- elementary step MoO$_{2}$Br$_{2}$* → MoOBr$_{2}$* + O* on C$_{2}$H$_{5}$-covered Mo(110) with 3.6 preadsorbed C$_{2}$H$_{5}$ per nm², cell cross-section 1.12 nm^2: rev-vdW-DF2 (remark: the layer rearranges into a higher form than its reference, and a lower one may exist) length of the breaking Mo-O bond in the transition state 2.72 angstrom, transition-state imaginary-mode wavenumber with immobile slab atoms, sign dropped 63 cm^-1, net Bader charge of the adsorbate at the transition state -2.23 e
- MoOCl$_{3}$(a) → MoCl$_{3}$(a) + O(a) on the Si-terminated (112) face of the tetragonal polymorph of MoSi$_{2}$: rev-vdW-DF2 (remark: the saddle has no imaginary mode on a rigid slab; it probably has a faster way to split) length of the breaking Mo-O bond in the transition state 2.49 angstrom, net Bader charge of the adsorbate at the transition state -2.22 e, ZPE correction to E$_{a}$,fwd -0.01 eV
- the reaction MoO2Cl* → MoOCl* + O* on Mo/N-terminated β-Mo2N(001): rev-vdW-DF2 length of the breaking Mo-O bond in the transition state 3.24 angstrom, transition-state imaginary-mode wavenumber with immobile slab atoms, sign dropped 36 cm^-1, net Bader charge of the adsorbate at the transition state -1.55 e, ZPE correction to E$_{a}$,fwd -0.03 eV